Calculated properties

| crystal | symmetry | case | functional | remark | result |
|---|---|---|---|---|---|
| excess Au atom in non-crystalline SiO2 | - | charge q = +1, average of all cells | r²SCAN | a learned potential made the glass | Q_Bader(Au) at the initial minimum of the migration path 0.58 e; M_tot (initial state of migration) 0.0 μ_B; d_min(Au–X), X = any atom, migration initial state 2.10 Å; strain energy of the amorphous host at the initial state of the hop 0.65 eV |
| Nb2N | P-31m | Au replacing Nb (Au_Nb) | r²SCAN | - | Bader charge on Au -0.77 e; Au site moment, m(Au) 0 μ_B; trace of the relaxation volume tensor 3.3 Å³; closest Au-N contact 2.41 Å; closest Au-Nb contact 2.75 Å |
| pristine gold (111) substrate | - | surface Au atom (bonded to 9 Au, and to Si of the adsorbate; 0.1 Å above the adsorbate-free surface's top heavy atom) beside the adsorbed product of the step SiH4 → SiH3* + H*, areal coverage of 0.86 per square nanometer | r²SCAN on r²SCAN+rVV10 geometries | the real surface's full reconstruction is left out; the product may have lower forms | initial-state Bader charge of Au (no core hole) -0.47 e; Bader charge on Au in the core-hole state, including the charge of the hole -0.09 e |
| Mo3Si | Pm-3n | one extra Au atom, kick-out configuration on an Si site | r²SCAN | - | Bader charge on Au -1.32 e; Au site moment, m(Au) 0 μ_B; trace of the relaxation volume tensor 26.1 Å³; closest Au-Si contact 2.38 Å; closest Au-Mo contact 2.74 Å |